Computed values

- MgRhScZn [F-43m]: MACE-MPA-0 (machine-learned potential) cell volume per atom 16.9 A^3/atom
- Mn2FeGe [F-43m]: PBEsol (remark: doubtful) total magnetic moment per atom 0.51 Bohr magnetons per atom
- SeTe2Zn3 [P63mc]: LDA calculated energy band gap 0.54 eV
- ordered Ta0.75Nb0.25Zn [I4mm]: HSE06 density of states within about 0.4 eV of the Fermi energy 0.630 states/eV per atom, ΔE_mix vs. P4/nmm TaZn and P4/nmm NbZn -1.493 meV atom⁻¹